IrCo in Pnma, (001) surface, 10.3 Å film by PBEsol => workfunction 4.92 eV
hexagonal Cu2 Ga1 Mg3 Y3(10-10) slab in P-62m, 6.4 Å film by PBEsol => workfunction 3.13 eV
C11b Ti2Pd(101) slab, 14.7 Å film by AM05 => workfunction 2.68 eV
hexagonal Mg3 Pt1 Ru2 Sn3(10-10) slab in P-62m, 12.9 Å film by r2SCAN => workfunction 4.10 eV
cubic Al1 Rh1 Ru1 Si1(110) slab in F-43m, 10.4 Å film by HSE12s => workfunction 4.92 eV
tetragonal Cu1 Hf1 Ti1(110) slab in P4/nmm, 10.8 Å film by HISS => workfunction 4.04 eV
monoclinic Te4 V1 Zr2(001) slab in C2/m, 12.1 Å film by PBEsol => workfunction 4.70 eV
orthorhombic Ga1 Ni1 V4(100) slab in Cmmm, 9.8 Å film by r2SCAN => workfunction 4.54 eV
Pd2 Te3, film, in (10-10) orientation,, about 11 Å thick, with S for the outermost Te by PBEsol => workfunction 5.43 eV
orthorhombic Ge1 Ni3 Pd2 Si3(010) slab in Amm2, 10.7 Å film by vdW-DF3-opt2 => workfunction 4.90 eV
monoclinic N3 O2 Zr8(110) slab in C2/m, 11.0 Å film by vdW-DF3-opt2 => workfunction 3.38 eV
hexagonal Ta1 Zn3(0001) slab in P6_3/mmc, 15.5 Å film by HSE06 => workfunction 4.22 eV
trigonal Ag2 La6 Zn1(11-20) slab in P-3m1, 10.9 Å film by PBEsol => workfunction 2.97 eV
tetragonal Ir2 Rh1(110) slab in I4/mmm, 9.5 Å film by MS0 => workfunction 5.51 eV
Mg3La4Co2 in P2/m, (110) surface, 6.6 Å film by r2SCAN => workfunction 2.68 eV
orthorhombic In1 Pt3 Rh1(001) slab in Cmcm, 7.9 Å film by HSE06 => workfunction 4.99 eV
La2Ni4P3 in I-4m2, (100) surface, 7.9 Å film by r2SCAN+rVV10 => workfunction 3.77 eV
trigonal C1 Cr1 Ga1 Ta1(11-20) slab in P-3m1, 4.5 Å film by PBEsol => workfunction 3.97 eV
Hf3 Pd1 Ru2, film, in (101) orientation,, about 12 Å thick ({310} on the underlying cubic axes), with Os for the outermost Ru by HSE12s => workfunction 3.65 eV
orthorhombic In2 Pd2 Rh1 Sn1 Y3(010) slab in Amm2, 13.2 Å film by HSE06 => workfunction 3.54 eV
orthorhombic Cu1 Nb1 Sn1(010) slab in Pnma, 7.8 Å film by r2SCAN+D3(BJ)-ATM => workfunction 4.26 eV
Al1 Cu1 Ir1 Ni1, film, in (110) orientation,, about 8 Å thick, with Ga for the outermost Al by PBEsol => workfunction 4.98 eV
Nb4CrSi3 in I4/mcm, (101) surface, 8.8 Å film by HSE06 => workfunction 4.14 eV
Ga3 Pt2 Sc3, film, in (10-10) orientation,, about 12 Å thick (on the ordered crystal's own axes) by r2SCAN => workfunction 3.69 eV